DFT results

rev-vdW-DF2 gives ordered Sn₀.₅Ge₀.₅O (No. 11) (remark: doubtful) a conduction-band effective mass of 0.53 mₑ. MS2 gives an atomically thin sheet of SnSSe (remark: doubtful) a conduction-band effective mass of 0.37 mₑ. DFT (PBEsol) predicts that AlGa₂P₃ (No. 119) (+3% equibiaxial strain in (001), other strain components zero) has a conduction-band effective mass of 0.34 mₑ. DFT (PBE) predicts that ordered Ge₀.₇₅Si₀.₂₅O₂ (No. 65) ((001) plane strained biaxially by +0.5%) has a conduction-band effective mass of 0.25 mₑ. DFT (PBEsol) gives HfTiO4 (Pmc21) (remark: doubtful) a conduction-band effective mass of 1.53 mₑ. rSCAN predicts that InGaO₃ (No. 12) has a conduction-band effective mass of 0.21 mₑ. DFT (PBEsol) gives delafossite LuAgO2 (R-3m) a conduction-band effective mass of 0.50 mₑ. DFT-LDA gives Lu2GaScO6 (P-6m2) (+4.5% uniaxial strain along [1-100], other dimensions held) a conduction-band effective mass of 0.89 mₑ. DFT (PBE) predicts that TiO2-II (Pbcn) (+3% biaxial strain in the (010) plane, other dimensions held) (remark: doubtful) has a conduction-band effective mass of 1.89 mₑ. Measurements on unstrained TiO2 (anatase, I41/amd) find an electron mass of 1 m_e (approximate). r2SCAN+rVV10 gives molybdenum sulfoselenide (MoSeS) (No. 12) ((100) plane strained biaxially by +1%) (remark: doubtful) a conduction-band effective mass of 0.67 mₑ. r2SCAN meta-GGA gives CdZnS2 (R3m) (-2.4% uniaxial strain along [0001]) a conduction-band effective mass of 0.18 mₑ. DFT (PBEsol) predicts that an atomically thin sheet of molybdenum(IV) selenide (MoSe₂) (remark: doubtful) has a conduction-band effective mass of 0.54 mₑ.